Within r²SCAN, Cu12Bi12EuSr11S36 (Pm) is found to have an average volume per atom of 22.7 Å³ per atom.
BaGeC (Immm) was studied in r2SCAN+rVV10, where its K0 equals 56 GPa.
Ti3V2WP6O24 (R3) was studied in r2SCAN+U, where its K0 equals 135 GPa.
Within r²SCAN, the titanium aluminum antimonide Ti4Al2Sb (P4/nmm) is found to have a formation enthalpy of -0.49 eV atom⁻¹.
FeKGe2SiO8 (P-1) was studied in r2SCAN+U, where its shear modulus equals 20 GPa and its modulus of elasticity equals 53 GPa.
Within vdW-DF-cx, Hg2Cd (R3m) is found to have a formation enthalpy of 0.02 eV atom⁻¹.
Within r²SCAN, a (211)-oriented surface of Co3CuAl4 intermetallic (Im-3m) is found to have a workfunction of 4.57 eV.
A (111)-oriented surface of barium platinum hydride Ba2PtH4 (Pbcm) was studied in r²SCAN, where its surface energy σ equals 0.49 J/m^2.
Within RPBE, a (11-20)-oriented surface of Li3Rh3Pd2In2 intermetallic (R-3m) (remark: on (11−20), C next to Pd and Rh, O to Li and Pd) is found to have a dissociative adsorption barrier of gas-phase CO2 (RPBE) of 0.57 eV, a RPBE energy barrier for CO2 dissociation from the molecularly adsorbed state of 1.21 eV and a CO2 dissociation TS energy (RPBE) of 0.57 eV.
Within the study of doping limits (r2SCAN+rVV10, against HSE06's band edges), B4AsP3 (P3m1) is found to have a p-type Fermi level limit above Ev of -1.37 eV and an n-type Fermi-level pinning position below the conduction band edge of -0.12 eV.
Within r2SCAN+D4, TaWSe4 (P-3m1) is found to have a min. plasma freq. over all directions of 0.09 eV, a maximum plasma frequency over all directions of 3.65 eV, a plasma energy along the a direction of 3.65 eV, a plasma frequency ωp along b of 3.65 eV, a plasma frequency ωp along c of 0.09 eV and a r.m.s. velocity on the Fermi surface of 5.02 10⁵ m/s.
Mg9Ni6Ga4O21 (P-1) was studied in HSE, where its average volume per atom equals 9.5 Å³ per atom.
Within r²SCAN, the gadolinium ruthenium silicide GdRu2Si (Cmcm) is found to have an average volume per atom of 18.0 Å³ per atom.
the (11-20) Ba23HgSb8B8O24 surface (P3m1) was studied in r²SCAN, where its surface energy σ equals 0.77 J/m^2.
orthorhombic hafnium molybdate was studied in r²SCAN, where its net magnetization equals 0.00 μB per atom.
Within r²SCAN, Sr3NTe (Cmcm) is found to have a formation enthalpy of -1.13 eV atom⁻¹.